First-principles data

Compound & Functional & Remark & Adsorption energy (negative if bound) [eV] \\
\hline
HBr adsorbed on Si-terminated TiSi(210) (axes b < c < a) & RPBE//rev-vdW-DF2 & the same calculation in rev-vdW-DF2 missed its lab check & -0.10 \\